Task: estimate the r2SCAN+rVV10 result for CoIr3S4Sb4 (R3).
Answer: formation energy -0.58 eV per atom

Task: estimate the PBEsol result for Li5Ni (P-62m).
Answer: formation energy 0.10 eV per atom

Q: What does PBEsol give for C3GeSi6Sn2 (Fmm2)?
A: The formation energy is 0.38 eV per atom.

Q: What does r²SCAN give for Sr2BiNbO6 (C2/m)?
A: The formation energy is -2.68 eV per atom.

Q: What does HSE06 give for WC-type niobium(III) nitride?
A: The formation energy is -1.29 eV per atom.
As measured, NbN (phase not stated) has a formation enthalpy of -236.4 kJ/mol (298.15 K).

Q: What does PBEsol give for ordered Mg0.25Zn0.75Se (R3m)?
A: The formation energy is -0.79 eV per atom.

Task: estimate the HSE06 result for IrMo2Zn (P4/mmm).
Answer: formation energy 0.07 eV per atom

Q: What does r2SCAN+D3(BJ) give for CaHfO7Si2 (C2)?
A: The formation energy is -3.41 eV per atom.

Q: What does HSE06 give for Au2LaRh (I4/mmm)?
A: The formation energy is -0.68 eV per atom.

Q: What does rVV10 give for Al7As2Sb5 (R3m) (remark: doubtful: it includes the strain energy of another functional's geometry)?
A: The formation energy is -0.22 eV per atom.

Q: What does SevenNet-0 (machine-learned potential) give for Fe2OsP8Ru (C2/m)?
A: The formation energy is -0.55 eV per atom.

Task: estimate the PBEsol result for Ga3AsSb2 (P-3m1).
Answer: formation energy 0.00 eV per atom

Q: What does r²SCAN give for AlHf4Pd (I422)?
A: The formation energy is -0.37 eV per atom.

Task: estimate the PBEsol result for BaCaBi2O4I2 (Amm2).
Answer: formation energy -1.93 eV per atom

Task: estimate the LDA result for TaNbV (Imma).
Answer: formation energy 0.05 eV per atom

Q: What does PET-MAD-S 1.6+D3(BJ) (machine-learned potential) give for Ga2S2Te2Zn (P1)?
A: The formation energy is -0.69 eV per atom.